Simulation summary

## crystalline Hf3TiC4/a-ZrO2 interface
r2SCAN with HSE06 band edges results
remark: a learned potential made the glass; doubtful
Schottky barrier height for holes: 3.299 eV

## amorphous Ga0.8Mg0.2O1.4 on GaN
r2SCAN with hybrid band edges results
remark: a learned potential made the glass; this method failed a lab check: barrier for electrons
conduction band discontinuity (Ga0.8Mg0.2O1.4 relative to GaN): 0.49 eV

## β-Ga1.75Al0.25O3/β-Ga1.75In0.25O3 heterostructure grown on β-Ga1.75In0.25O3(−201)
a dielectric-dependent hybrid + SOC results
remark: this method failed a lab check: barrier for holes
valence-band offset (β-Ga1.75Al0.25O3 minus β-Ga1.75In0.25O3): -0.071 eV

## CaAu5 contact on 4H-SiC(0001)
r2SCAN with HSE06 band edges results
remark: this method failed its lab check
Schottky barrier height for electrons: 1.93 eV
Schottky barrier height for holes: 1.20 eV

## P2_1/c Ba2TiO4(10-1)/Pm-3m LaAlO3(110) heterojunction
r2SCAN+rVV10 with HSE06 band edges results
valence-band offset (Ba2TiO4 minus LaAlO3): -0.76 eV
conduction-band offset (Ba2TiO4 minus LaAlO3): 0.14 eV

## F-43m AlP(110) on F-43m AlAs(110)
r2SCAN+rVV10 with HSE06 band edges results
valence-band offset (AlP minus AlAs): -0.74 eV

## I-42d AgInS2(110) on I-42d CuGaSe2(110)
r2SCAN+rVV10 with HSE06 band edges results
remark: not checked against measurements
valence-band offset (AgInS2 minus CuGaSe2): -0.62 eV
conduction-band offset (AgInS2 minus CuGaSe2): -0.53 eV

## P42/nmc HfO2(100) on Cmc21 Ge2ON2(110)
r2SCAN+rVV10 results
work of separation (WoS): 2.15 J/m²
minimum atom–atom distance between film and substrate: 1.78 Å
interface dipole barrier: -2.01 eV

## Ag0.5Na0.5NbO3/PbGe0.75Hf0.25O3 heterostructure grown on CaSnO3(001)
a dielectric-dependent hybrid + SOC results
valence-band offset (Ag0.5Na0.5NbO3 minus PbGe0.75Hf0.25O3): -0.165 eV
computed band gap E_g of Ag0.5Na0.5NbO3: 2.587 eV
computed band gap E_g of PbGe0.75Hf0.25O3: 2.988 eV

## Cmc2_1 ZrGeTe4(010)/P-43m Cu3NbSe4(110) heterojunction
r2SCAN+rVV10 with HSE06 band edges results
valence-band offset (ZrGeTe4 minus Cu3NbSe4): 0.43 eV
conduction-band offset (ZrGeTe4 minus Cu3NbSe4): -1.08 eV

## ZrGe contact on 4H-SiC(0001)
DFT-r2SCAN results
γ_int: 2.03 J/m²

## Zr3Tl/a-SiO2 interface
DFT-r2SCAN results
remark: a learned potential made the glass
metal gate effective work function: 3.922 eV
metal work function after separation from the dielectric: 3.681 eV
work of separation W_sep without relaxation: 1.231 J/m²

## P31c Si3N4(10-10) on top of P6_3/mmc Co(10-11), which rearranged
r2SCAN+rVV10 results
remark: this method missed its lab check
out-of-plane static ε_r of the film: 7.84

## P4_32_12 ZnP2(001) on top of Fd-3m Gd2Ti2O7(100)
r2SCAN+rVV10 results
work of separation (WoS): 0.76 J/m²
minimum atom–atom distance between film and substrate: 1.93 Å
interface dipole barrier: 0.37 eV

## Al0.8125Ga0.1875As0.625P0.375/Ga0.8125Al0.1875As heterostructure grown on GaAs(001)
HSE06 + SOC results
conduction-band offset (Ga0.8125Al0.1875As minus Al0.8125Ga0.1875As0.625P0.375): 0.105 eV
valence-band offset (Al0.8125Ga0.1875As0.625P0.375 minus Ga0.8125Al0.1875As): -0.493 eV
computed band gap E_g of Al0.8125Ga0.1875As0.625P0.375: 1.922 eV
computed band gap E_g of Ga0.8125Al0.1875As: 1.534 eV

## LaS contact on β-Ga2O3(001)
r2SCAN with HSE06 band edges results
remark: this method failed its lab check
Schottky barrier height for electrons: 0.00 eV
Schottky barrier height for holes: 4.19 eV

## largely disordered Zr3Ba/a-HfO2 interface
r2SCAN with HSE06 band edges results
remark: a learned potential made the glass; doubtful
Schottky barrier height for holes: 4.672 eV

## Ni_Ti at the TiSi(111)/Si(001) interface, 1.12×10¹⁴ cm⁻²
DFT-r2SCAN results
remark: another sort of site lies lower; an idealized interface; this method failed its lab check
E_rel of an interstitial in bulk Si vs. the main interface site: 1.07 eV
energy on the substitutional site in the first atomic layer of Si relative to the main interface site: -0.74 eV
energy difference ΔE (Ti site in the 2nd TiSi atomic plane minus main interfacial site): 0.00 eV
energy on the Ti site in the third TiSi atomic layer relative to the main interface site: 0.19 eV
energy at the Ti site in bulk TiSi relative to the main interface site: 0.97 eV

## I-4 Cu2ZnSnS4(100) on top of I4_1/a CaMoO4(001)
r2SCAN+rVV10 results
work of separation (WoS): 0.42 J/m²
minimum atom–atom distance between film and substrate: 2.86 Å
interface dipole barrier: -0.01 eV

## P6_422 TaSi2(10-10) on top of I-42d CuGaSe2(110)
r2SCAN+rVV10 results
minimum atom–atom distance between film and substrate: 2.25 Å
interface dipole barrier: -0.89 eV

## crystalline Rh/a-ZrO2 interface, interfacial oxygen 7 nm⁻²
DFT-r2SCAN results
remark: a learned potential made the glass
metal work function after separation from the dielectric: 6.235 eV
work of separation W_sep without relaxation: 1.477 J/m²

## Pnma Cr3C(010) on top of P4_2/mnm GeO2(101)
r2SCAN+rVV10 results
minimum atom–atom distance between film and substrate: 1.84 Å
interface dipole barrier: -0.32 eV

## vertical ZrSSe/GaTe heterostructure of monolayers
HSE06 with r2SCAN's spin-orbit shift results
computed band gap E_g of GaTe: 2.105 eV
computed band gap E_g of ZrSSe: 1.376 eV

## P4/nmm PbClF(001)/Fm-3m MgO(100) heterojunction
r2SCAN+rVV10 with HSE06 band edges results
valence-band offset (PbClF minus MgO): -1.85 eV

## Fe3Sn contact on AlN(0001)
r2SCAN with HSE06 band edges results
remark: this method failed its lab check
Schottky barrier height for electrons: 2.64 eV
Schottky barrier height for holes: 2.97 eV

## Fd-3m Ge(110)/Fd-3m Si(110) heterojunction, coincidence cell 3
DFT-HSE06 results
valence-band offset (Ge minus Si): 0.81 eV
observed: the interface of Si with Ge: valence band offset 0.81 eV (Ge's edge is the higher, strained Ge on (001) Si)

## Ga in place of Si at the interface of TiSi(010) on Si(110), 1.59×10¹⁴ per cm²
DFT-HSE06 results
remark: the contact is strongly strained; the reference site may not be converged; an idealized interface; the same calculation in r2SCAN failed its lab check
E(impurity at interface) − E(impurity in bulk Si): -1.46 eV
ΔE_seg (TiSi bulk → interface): -1.19 eV
solute partitioning energy from silicon into TiSi: -0.26 eV

## crystalline HfMoC2/a-ZrO2 interface, interfacial oxygen 4.5 nm⁻²
DFT-r2SCAN results
remark: a learned potential made the glass; this method failed its lab check
metal gate effective work function: 3.638 eV

## Rh(001) in contact with NaCl(001) (rock salt type)
r2SCAN+rVV10 results
remark: this method failed a lab check: a work of adhesion's change between two substrates
interfacial cleavage energy: 0.63 J/m²
min(W_sep, 2γ_metal): 0.63 J/m²
Young contact angle θ_Y: 143 °

## I-42d AgInS2(110)/P-4m2 AlInAs2(112) [zincblende (110)] heterojunction, coincidence cell 2
r2SCAN+rVV10 results
remark: not checked against measurements
valence-band offset (AgInS2 minus AlInAs2): -0.55 eV
conduction-band offset (AgInS2 minus AlInAs2): -0.89 eV

## Sn(100) in contact with Nb2O5(110) (B-type pentoxide type)
r2SCAN+rVV10 with HSE06 band edges results
Schottky barrier height for electrons: 1.00 eV

## I-42d AgInTe2(110) on top of F-43m GaN(110)
r2SCAN+rVV10 results
work of separation (WoS): 0.86 J/m²
minimum atom–atom distance between film and substrate: 2.22 Å
interface dipole barrier: -0.12 eV